With PBEsol, we obtain for W<sub>Cr</sub> in CrPO<sub>5</sub> (Cc) (1 in 4) a total spin moment m<sub>s</sub> of the cell of 4 μ_B and a largest local spin magnetic moment μ<sub>spin</sub> of 1.381 μ_B.
With PBEsol, we obtain for F<sub>O</sub> (site 3 of 6) in VZnSc<sub>2</sub>O<sub>6</sub> (P1) (1 in 18) a total spin moment m<sub>s</sub> of the cell of 4 μ_B and a largest local spin magnetic moment μ<sub>spin</sub> of 1.106 μ_B.
With r²SCAN, we obtain for neutral As<sub>i</sub> in Ga<sub>2</sub>In<sub>2</sub>P<sub>3</sub>As (Fmm2) (32-atom cell) a total spin moment m<sub>s</sub> of the cell of 1 μ_B and a largest local spin magnetic moment μ<sub>spin</sub> of 0.181 μ_B.
Calculations on neutral Ga<sub>Ni</sub> in GaNi<sub>2</sub>AgF<sub>8</sub> (Cmmm) (24-atom cell) with LDA yield a total spin moment m<sub>s</sub> of the cell of 5 μ_B and a largest local spin magnetic moment μ<sub>spin</sub> of 1.537 μ_B.